DFT results

1. hydrogen-covered germanium (110) surface, reaction SiH3(g) + H* → SiH4(g) (abstraction by a radical) at a surface Ge atom, surface supercell of 1.36 nm²: HSE06-D3(BJ)//r2SCAN+rVV10 with a ωB97M-V cluster correction (remark: not checked against measurements) reaction energy after desorption of the gaseous product, relative to the separated reactants -0.95 eV, energy of the adsorbed products relative to the separated reactants, before desorption -1.14 eV, E_des of the gaseous product 0.19 eV
2. zinc-blende InP (F-43m), Vac_In–Vac_P, charge -1, spin 1/2, about C3v symmetry, nucleus: P with 4 In at 2.56 Å, 6.32 Å from the atom with the most spin, mean of 6 alike: PBEsol on HSE06 geometries (remark: this charge is never the stable one) ∫(ρ↑ − ρ↓) dV over the atom's Voronoi cell 0.007 electrons
3. amorphous Ga-Zn oxide (Ga:Zn = 1:2), O atom (bonded to 2 Ga and 1 Zn at 1.87 to 2.03 Å), defect-free, quenched sample 1: HSE06 on r2SCAN geometries (remark: such values missed their lab check; a learned potential made the glass) ¹⁷O C_Q -4.27 MHz
4. H-Si(111) surface with each top Si atom singly terminated, etch step (*Si)GeH2(OH) + HCl(g) → *SiH + GeH2Cl(OH)(g) (HCl breaking the last Ge-Si back bond), in-plane cell area of 1.15 nm²: transition-state theory on r2SCAN+rVV10 (remark: this method missed its lab check on barriers) log10 of the reaction rate per free site in s⁻¹ from the gas phase at 1 Torr and 25 °C -18.9, log10 of the reaction rate per free site in s⁻¹ from the gas phase at 1 Torr and 250 °C -9.7, log10 of the reaction rate per free site in s⁻¹ from the gas phase at 1 Torr and 600 °C -4.7, log10 of the forward rate constant (s⁻¹) at 25 °C, starting from the adsorbed reactant -15.8, log10 of the forward rate constant (s⁻¹) at 250 °C, starting from the adsorbed reactant -3.8, log10 of the forward rate constant (s⁻¹) at 600 °C, starting from the adsorbed reactant 2.6